Computed values

Q: What does transition-state theory on rev-vdW-DF2//r2SCAN+rVV10 give for the reaction SiH2Cl* → SiH2* + Cl* (decomposition of an adsorbed fragment; the group's Cl moves to a surface Si atom that is three or more bonds from its site, and its Si atom bonds to a surface Si atom that is two bonds from its site) at the two atoms of one dimer (Si-SiH2Cl and Si-Cl) on otherwise clean Si(001)-2×1 with in-plane strain ε∥ = −1.5% (surface supercell of 2.29 nm²) (remark: r2SCAN+rVV10 missed its lab check on barriers; a state with two lone dangling bonds may have a lower, spin-polarized form)?
A: The decadic logarithm of the kinetic constant for passing over the barrier, k in s⁻¹, at 400 °C is 8.0, the decadic logarithm of the kinetic constant for passing over the barrier, k in s⁻¹, at 600 °C is 8.8, the decadic logarithm of the kinetic constant for passing over the barrier, k in s⁻¹, at 800 °C is 9.4 and the decadic logarithm of the kinetic constant for passing over the barrier, k in s⁻¹, at 1000 °C is 9.8.

Task: estimate the transition-state theory on RPBE//r2SCAN+rVV10 result for the etch step (*O)3Si(OH) + HF(g) + HF(g) → (*O)2SiF(OH) + *OH + HF(g) (HF breaking the Si-O back bond, with a second HF as the proton's relay) on non-crystalline SiO2 with free OH at an areal density of 1.4 nm⁻² (reacting Si initially has O nearest neighbors at 1.62, 1.64, 1.64 and 1.66 Å and loses its bond to the one at 1.66 Å, 1.45 nm² cell) (remark: r2SCAN+rVV10 missed its lab check on barriers; a higher saddle may lie on the way; one patch of a glass that a learned potential made; one site of one small amorphous model; other bonds change too; the surface is metastable, as it has a lower form).
Answer: log10 of the forward rate constant (s⁻¹) at 25 °C, starting from the adsorbed reactant -9.7, log10 of the forward rate constant (s⁻¹) at 250 °C, starting from the adsorbed reactant -0.6 and log10 of the forward rate constant (s⁻¹) at 600 °C, starting from the adsorbed reactant 4.2

Q: What does transition-state theory on RPBE//r2SCAN+rVV10 give for the reaction SiH2Cl* → SiHCl* + H* (decomposition of an adsorbed fragment; the group's H moves to a surface Ge atom that is three or more bonds from its site, and its Si atom bonds to a surface Ge atom that is three or more bonds from its site) at the two atoms of one dimer (Ge-SiH2Cl and Ge-Cl) on otherwise clean Si(001)-2×1, with its top layer of Ge (2.36 nm² cell) (remark: r2SCAN+rVV10 missed its lab check on barriers; a lower path may exist; a state with two lone dangling bonds may have a lower, spin-polarized form)?
A: The decadic logarithm of the kinetic constant for passing over the barrier, k in s⁻¹, at 400 °C is -5.4, the decadic logarithm of the kinetic constant for passing over the barrier, k in s⁻¹, at 600 °C is -1.4, the decadic logarithm of the kinetic constant for passing over the barrier, k in s⁻¹, at 800 °C is 1.1 and the decadic logarithm of the kinetic constant for passing over the barrier, k in s⁻¹, at 1000 °C is 2.9.